PET-MAD-S 1.6 (machine-learned potential) predicts that Ba<sub>2</sub>SbVN<sub>4</sub> (space group P4mm) has an average volume per atom of 16.8 Å^3/atom.